Computed values

DFT-PBEsol predicts that cubic HfO₂ has a relative energy E_rel (reference: Pca21 structure) of 48.02 meV/atom.